DFT results

Q: What does PBEsol on HSE06 geometries give for the Mg–H complex (Mg_Ga–H_i) in beta-Ga2O3 in C2/m, No. 12 (charge +1, spin 1/2, on the Ga site with 6 O at a mean 2.00 Å, about C1 symmetry, nucleus: Mg with 6 O at 1.97 to 2.18 Å, part of the defect, 2.13 Å from the atom with the most spin)?
A: The ²⁵Mg quadrupolar coupling constant C_Q is -8.16 MHz and the site spin magnetisation (Voronoi-cell integration) is -0.003 electrons.

Task: estimate the DD-PBE0 on HSE06 geometries result for Mg on In's site in bixbyite In2O3 in Ia-3 (charge +1, spin 1, on the In site with 6 O at a mean 2.19 Å, about C1 symmetry, nucleus: Mg with 6 O at 2.06 to 2.20 Å, part of the defect, 2.2 Å from the atom with the most spin) (remark: a lower, rearranged state exists).
Answer: ²⁵Mg quadrupolar coupling constant C_Q 5.51 MHz and site spin magnetisation (Voronoi-cell integration) -0.013 electrons

Task: estimate the HSE06 result for N on O's site in MgO in Fm-3m (charge +2, spin 1/2, about C2v symmetry, nucleus: Mg with 6 O at 2.04 to 2.29 Å, 3.06 Å from the atom with the most spin, mean of 2 alike) (remark: this charge is never the stable one).
Answer: ²⁵Mg quadrupolar coupling constant C_Q 6.10 MHz, η_Q 0.17, site spin magnetisation (Voronoi-cell integration) 0.005 electrons, s-projected spin magnetization within the atom's PAW sphere 0.001 electrons and p-projected spin magnetization within the atom's PAW sphere 0.001 electrons

Task: estimate the r2SCAN on HSE06 geometries result for a substitutional Mg impurity at the Sn site in rutile SnO2 (charge 0, spin 1, about C2v symmetry, nucleus: Mg with 6 O at 2.01 to 2.22 Å, part of the defect, 2.22 Å from the atom with the most spin).
Answer: ²⁵Mg quadrupolar coupling constant C_Q 6.77 MHz and site spin magnetisation (Voronoi-cell integration) -0.009 electrons

Q: What does DD-PBE0 on HSE06 geometries give for a substitutional Mg impurity at the Si site in β-Si3N4 in P63/m, No. 176 (charge -1, spin 1/2, about Cs symmetry, nucleus: Mg with 4 N at 1.93 to 2.01 Å, part of the defect, 2.01 Å from the atom with the most spin)?
A: The ²⁵Mg quadrupolar coupling constant C_Q is 8.81 MHz and the site spin magnetisation (Voronoi-cell integration) is -0.001 electrons.